Calculated properties

| Formula | Symmetry | Case | Functional | Remark | Result |
|---|---|---|---|---|---|
| Ba3Ga2Ge2 | Immm | (010) surface, 10.0 Å film | PET-OMat-S (machine-learned potential) | - | surface energy 0.53 J/m² |
| tetragonal MgCo₂P₂ | #139 | In substitutional on Mg, site fraction 1/5 | vdW-DF2 | doubtful: it includes the strain energy of another functional's geometry | substitution energy 2.40 eV |
| monoclinic ordered CdSe₀.₅Te₀.₅ | #8 | In substitutional on Cd (site 3 of 4), site fraction 1/16 | hybrid DFT (HSE06) | - | calculated widest gap near the Fermi level 0.935 eV; calculated gap between filled and empty levels 0.000 eV |
| monoclinic Ta₄W₄Mo₃(110) slab | #12 | 8.9 Å thick layer | MGGAC | - | work function 4.72 eV |